Computed values

Crystal, Method, Remark, Segregation energy from its most stable site in bulk Ru (negative if bound) [eV]
N transport along the (112̄3)/[11̄00] symmetric tilt grain boundary in hexagonal close-packed Ru, RPBE, the same calculation in r2SCAN missed its lab check, -1.42